## I4/mmm MoSi₂ (001)/P4₂/mnm GeO₂ (100), fit 2
r2SCAN+rVV10 results
remark: this method failed a lab check: work of separation
ideal work of separation (W_sep): 2.06 J/m2

## Pa-3 RuS2(100) on Pnnm FeP2(101)
r2SCAN+rVV10 results
ideal work of separation (W_sep): 2.96 J/m2
smallest cross-interface atomic separation: 2.16 Å
interface dipole (ID): -0.324 eV

## Fm3̄m KF (100)/R3̄m LiRhO₂ (101̄4), fit 2
r2SCAN+rVV10 results
ideal work of separation (W_sep): 0.602 J/m2
smallest cross-interface atomic separation: 2.17 Å
interface dipole (ID): -1.47 eV

## Ti-terminated Ti₂AlC (0001) with an Ag (001) overlayer
r2SCAN+rVV10 results
separation work: 3.10 J/m2
work of adhesion (capped at twice the metal surface energy): 2.59 J/m2
contact angle θ: 0 degrees
separation between the metal and substrate slabs: 2.30 Å

## R3̄c Ga₂O₃ (0001)/Fm3̄m Na₂Te (111)
r2SCAN+rVV10 results
ideal work of separation (W_sep): 1.48 J/m2
smallest cross-interface atomic separation: 2.34 Å
interface dipole (ID): 2.51 eV

## Fm3̄m NiSi₂ (111)/P2₁/c HfO₂ (101̄)
r2SCAN+rVV10 results
remark: this method failed a lab check: work of separation
ideal work of separation (W_sep): 1.34 J/m2

## P4₂/mnm RuO₂ (110)/I4/mmm Pa (101)
r2SCAN+rVV10 results
ideal work of separation (W_sep): 6.57 J/m2
smallest cross-interface atomic separation: 2.17 Å
contact potential difference (CPD): 1.92 eV

## P42/mnm MgH2(100) on P63/mmc MoTe2(0001)
r2SCAN+rVV10 results
ideal work of separation (W_sep): 0.230 J/m2
smallest cross-interface atomic separation: 3.06 Å
interface dipole (ID): 0.171 eV

## Cmc21 BaZnF4(010) on Fd-3m ZnGa2O4(110)
r2SCAN+rVV10 results
ideal work of separation (W_sep): 0.821 J/m2
smallest cross-interface atomic separation: 2.14 Å
interface dipole (ID): -1.24 eV

## Pm3̄m PrCd (110)/F4̄3m BP (110)
r2SCAN+rVV10 results
remark: this method failed a lab check: work of separation
ideal work of separation (W_sep): 2.18 J/m2

## P4₂/n Zr₃Ge (100)/Pm3̄m NbIr₃ (100)
r2SCAN+rVV10 results
ideal work of separation (W_sep): 5.14 J/m2
smallest cross-interface atomic separation: 2.46 Å
contact potential difference (CPD): -1.43 eV

## Fm3̄m SrO (100)/F4̄3m BeSe (100)
r2SCAN+rVV10 results
ideal work of separation (W_sep): 1.74 J/m2
smallest cross-interface atomic separation: 1.53 Å
interface dipole (ID): -3.20 eV

## P42/mnm FeF2(101) on P42/mnm NiF2(101)
r2SCAN+rVV10 results
ideal work of separation (W_sep): 1.75 J/m2
smallest cross-interface atomic separation: 2.01 Å
interface dipole (ID): -0.332 eV

## Fm3̄m Au (111)/R3̄c NdAlO₃ (0001), fit 4
r2SCAN+rVV10 results
remark: this method failed a lab check: work of separation
ideal work of separation (W_sep): 0.670 J/m2

## Fm3̄m NaI (100)/I4/mmm Ca₂ZnN₂ (001)
r2SCAN+rVV10 results
ideal work of separation (W_sep): 0.316 J/m2
smallest cross-interface atomic separation: 2.43 Å
interface dipole (ID): 0.237 eV

## Fm3̄m Ac (111)/R3̄m B₆O (101̄1), fit 2
r2SCAN+rVV10 results
remark: this method failed a lab check: work of separation
ideal work of separation (W_sep): 3.35 J/m2

## P6₃/mmc Cd (0001)/Fm3̄m CdF₂ (111)
r2SCAN+rVV10 results
remark: this method failed a lab check: work of separation
ideal work of separation (W_sep): 0.602 J/m2

## Pnma CaTiO₃ (001)/F4̄3m ZnSe (110)
r2SCAN+rVV10 results
ideal work of separation (W_sep): 1.08 J/m2
smallest cross-interface atomic separation: 2.01 Å
interface dipole (ID): -1.71 eV

## Fm3̄m PbSe (100)/P4₂/mnm MnO₂ (100)
r2SCAN+rVV10 results
ideal work of separation (W_sep): 0.953 J/m2
smallest cross-interface atomic separation: 2.31 Å
interface dipole (ID): -2.36 eV

## Pt(001) on HfSiO4(101) (zircon structure)
r2SCAN+rVV10 results
remark: this method failed a lab check: a work of adhesion's change between two substrates
separation work: 1.62 J/m2
work of adhesion (capped at twice the metal surface energy): 1.62 J/m2
contact angle θ: 111 degrees

## P-3m1 MgI2(0001) on P3121 Te(10-10)
r2SCAN+rVV10 results
ideal work of separation (W_sep): 0.201 J/m2
smallest cross-interface atomic separation: 3.78 Å
interface dipole (ID): -0.135 eV

## Pnma SrCaSn(100) on Fm-3m MgSe(100)
r2SCAN+rVV10 results
ideal work of separation (W_sep): 0.440 J/m2
smallest cross-interface atomic separation: 2.88 Å
interface dipole (ID): -0.592 eV

## P3̄m1 CaI₂ (0001)/Pnma SrCaGe (100)
r2SCAN+rVV10 results
ideal work of separation (W_sep): 0.221 J/m2
smallest cross-interface atomic separation: 3.38 Å
interface dipole (ID): 0.531 eV

## P6₃mc AlN (101̄0)/F4̄3m BP (100)
r2SCAN+rVV10 results
ideal work of separation (W_sep): 2.39 J/m2
smallest cross-interface atomic separation: 1.41 Å
interface dipole (ID): -0.800 eV

## I4/mcm Hf2Si(001) on Pnma Ca2Si(100)
r2SCAN+rVV10 results
remark: this method failed a lab check: work of separation
ideal work of separation (W_sep): 1.74 J/m2

## Fm-3m SrS(100) on Ibam SiSe2(010)
r2SCAN+rVV10 results
ideal work of separation (W_sep): 0.295 J/m2
smallest cross-interface atomic separation: 3.32 Å
interface dipole (ID): 0.127 eV

## Fm-3m ZrC(100) on Fm-3m HfC(100)
r2SCAN+rVV10 results
ideal work of separation (W_sep): 4.12 J/m2
smallest cross-interface atomic separation: 2.33 Å
contact potential difference (CPD): -0.170 eV

## Fm-3m NaCl(100) on Fm-3m SrF2(110)
r2SCAN+rVV10 results
ideal work of separation (W_sep): 0.626 J/m2
smallest cross-interface atomic separation: 2.38 Å
interface dipole (ID): 1.62 eV

## Fm3̄m ZrN (100)/I4/m Nb₅Se₄ (110)
r2SCAN+rVV10 results
ideal work of separation (W_sep): 1.55 J/m2
smallest cross-interface atomic separation: 2.34 Å
contact potential difference (CPD): -1.59 eV

## Fm3̄m KBr (100)/Fd3̄m Ge (100)
r2SCAN+rVV10 results
ideal work of separation (W_sep): 0.281 J/m2
smallest cross-interface atomic separation: 2.71 Å
interface dipole (ID): -1.21 eV

## P42/mnm CrO2(100) on Pm-3m SrMg(100), fit 2
r2SCAN+rVV10 results
ideal work of separation (W_sep): 4.61 J/m2
smallest cross-interface atomic separation: 1.88 Å
contact potential difference (CPD): 2.96 eV

## bilayer HfGeTe
r2SCAN+rVV10 results
remark: this method failed a lab check: work of separation
work of adhesion (Wad): 0.429 J/m2